First-principles data

Q: What does r2SCAN meta-GGA give for FeZn2Al3Ga3 (P-62m)?
A: The theoretical band gap is 0.00 eV.

Task: estimate the CAM-B3LYP result for CdHg2ZnTe4 (I-4) (+1.6% biaxial strain in the (001) plane).
Answer: theoretical band gap 2.83 eV

Q: What does HSE06 hybrid DFT give for Ca2ZrSnO6 (Pmm2)?
A: The theoretical band gap is 4.89 eV.

Q: What does HSE06+D3 give for In7GaSe4S4 (P3m1) (P = 1 GPa)?
A: The theoretical band gap is 1.41 eV.

Q: What does r2SCAN meta-GGA give for yttrium tantalate (YTaO4) (Cmc21)?
A: The theoretical band gap is 4.06 eV.
Measurements on YTaO4 (phase not stated) find an optical gap of 5.0 eV (luminescence excitation spectrum).

Q: What does BLYP give for MgFeC2O6 (R-3)?
A: The theoretical band gap is 0.00 eV.

Task: estimate the DFT-LDA result for Pd6AuCu (P4/mmm) (+1.2% uniaxial strain along [001]).
Answer: theoretical band gap 0.00 eV

Task: estimate the HSE06 hybrid DFT result for Sr2Mg2ZnHg3Si4 (P1) (Cm configuration, 39% heteroatomic pairs).
Answer: theoretical band gap 0.00 eV

Task: estimate the GW (G0W0 from r2SCAN) result for MgZn3SeTe3 (R3m) (cell parameters taken from MgCd3SeTe3).
Answer: theoretical band gap 1.95 eV

Q: What does DFT (PBEsol) give for Ca2GeS4 (P21/m) (+1.2% strain applied along the [001] axis)?
A: The theoretical band gap is 1.95 eV.

Task: estimate the HSE06 hybrid DFT result for Pb2Sn2Se3Te (Amm2).
Answer: theoretical band gap 0.52 eV

Task: estimate the HSE06+D3(BJ) result for RePtS2Se2 (Cm) (cell parameters taken from TaPtS2Se2).
Answer: theoretical band gap 0.00 eV